RPBE//rev-vdW-DF2 run on CH3CH2CH3* dissociation to CH3CH2CH2* + H* at the (321) surface of molybdenum (remark: the reactant is unbound in this method, so this means little) finished: activation barrier from the adsorbed reactant = 0.65 eV
optB88-vdW//rev-vdW-DF2 run on the reaction Ru(CH2C(CH)CH2)(CO)3* → Ru(CO)3* + CH2C(CH)CH2* on Ru(10-15) (remark: the same calculation in rev-vdW-DF2 missed its lab check; the barrier may be too low, as DFT didn't follow the whole path) finished: activation barrier from the adsorbed reactant = 0.48 eV
rev-vdW-DF2 run on loss of one H atom from adsorbed SiHCl to the surface, forming SiCl* and H*, on Si-terminated NiSi2(111) (remark: this method missed its lab check) finished: activation barrier from the adsorbed reactant = 0.39 eV
RPBE//rev-vdW-DF2 run on Al(CH2CHCH2)Cl(a) → AlCl(a) + CH2CHCH2(a), NiAl(110), Al/Ni termination (remark: the saddle has no imaginary mode on a rigid slab) finished: activation barrier from the adsorbed reactant = 0.61 eV
optB88-vdW//rev-vdW-DF2 run on reaction Ir(EtCp)(chd)* → Ir(cyclo[CH2CHCHCHCHCH])(EtCp)* + H* on Ir(111), chd: 1,3-cyclohexadiene (remark: the same calculation in rev-vdW-DF2 missed its lab check) finished: activation barrier from the adsorbed reactant = 0.51 eV, energy of the transition state relative to the gas-phase reactant = -0.88 eV
r²SCAN+rVV10//rev-vdW-DF2 run on SiF2CH3(a) → SiFCH3(a) + F(a) on the Si-terminated (111) face of TiSi2, Strukturbericht C54 (remark: the same calculation in rev-vdW-DF2 missed its lab check) finished: activation barrier from the adsorbed reactant = 0.38 eV
optB88-vdW//rev-vdW-DF2 run on RuCl2(CO)3* → RuCl2(CO)2* + CO* step on ruthenium/silicon-terminated CsCl-type RuSi(110) (remark: the same calculation in rev-vdW-DF2 missed its lab check) finished: activation barrier from the adsorbed reactant = 0.44 eV, energy of the transition state relative to the gas-phase reactant = -2.65 eV
RPBE//rev-vdW-DF2 run on AlHCl* → AlCl* + H* on Al/Rh-terminated RhAl(110) (remark: a bond is so stretched that an adsorbate may be little more than its pieces) finished: activation barrier from the adsorbed reactant = 0.02 eV
r²SCAN+rVV10//rev-vdW-DF2 run on surface reaction Ta(NH2)Br2* → TaBr2* + NH2* on the N termination of ε-phase TaN(10-11) (remark: the same calculation in rev-vdW-DF2 missed its lab check) finished: activation barrier from the adsorbed reactant = 0.83 eV
optB88-vdW//rev-vdW-DF2 run on the reaction Co(Cp)* → Co* + (Cp)* on Co/Si-terminated CoSi(100) (remark: the same calculation in rev-vdW-DF2 missed its lab check; a much lower path may exist; DFT didn't follow the whole path) finished: activation barrier from the adsorbed reactant = 2.14 eV
RPBE//rev-vdW-DF2 run on Ti(CH3)2(a) → Ti(CH3)(a) + CH3(a), TiN(100), N/Ti termination finished: activation barrier from the adsorbed reactant = 1.23 eV
r²SCAN+rVV10//rev-vdW-DF2 run on the reaction Ni(CO)4* → Ni(CO)3* + CO* on Ni/Si-terminated NiSi(111) precovered with 2.6 Si per nm², 1.16 nm² cell (remark: the same calculation in rev-vdW-DF2 missed its lab check on clean surfaces' barriers; only an estimate, as no saddle converged) finished: activation barrier from the adsorbed reactant = 0.65 eV, energy of the transition state relative to the gas-phase reactant = 0.20 eV